Simulation summary

1. Rb2MgW2O8 (space group C2/m): DFT (r2SCAN) ΔH_f -2.46 eV/atom
2. CsSrCuC4 (space group Cm): DFT (r2SCAN) volume per atom 24.6 Å³/atom
3. CaCdB2O5 (space group Pc): r2SCANh formation energy with respect to competing phases 7 meV atom⁻¹
4. antifluorite magnesium stannide (space group Fm-3m): r2SCAN+rVV10 theoretical density 3.63 g/cm³, formation energy with respect to competing phases -56 meV atom⁻¹, cohesion energy 2.63 eV/atom [experiment: density = 3.6 g/cm³ (antifluorite)]
5. BeCO3·H2O (space group Cc): hybrid DFT (HSE06) theoretical smallest direct band-gap energy E_g,dir 7.86 eV, theoretical density 1.97 g/cm³, formation energy with respect to competing phases 26 meV atom⁻¹
6. Tm3O3(BO3) (space group R-3): DFT (PBE) ΔH_f -3.30 eV/atom
7. TaFeSi (space group Pnma): DFT (r2SCAN) magnetic moment per atom 0.00 μB/atom
8. K5As2O4(N3)3 (space group P1): r2SCAN+rVV10 magnetic moment per atom 0.00 μB/atom